{"compound": "amorphous InGaZnO4 of low density (5.53 g/cm³)", "system": "O atom (bonded to 2 Ga and 1 Zn; 2.94 Å from the defect) at an O vacancy holding one H (charge +1; as H on metal; the missing O was bonded to 1 In and 2 Ga; nearest metals Ga at 1.8 Å, Ga at 1.8 Å, In at 2.2 Å, Zn at 3.4 Å and In at 3.4 Å)", "method": "HSE06 on r2SCAN geometries", "remark": "such values missed their lab check; a learned potential made the glass", "NQCC C_Q for ¹⁷O [MHz]": 5.62}